Calculated properties

gamma′-Ni3Al (space group Pm-3m), (111) surface; PET-MAD, on structures that it relaxed and DFT didn't (remark: on (111), O next to Al, H to Al and Ni); barrier to splitting gaseous H2O by a learned potential, which relaxed the structures: 0.10 eV; barrier to splitting adsorbed H2O by a learned potential, which relaxed the structures: 0.49 eV; transition-state energy for splitting H2O by a learned potential, which relaxed the structures: 0.10 eV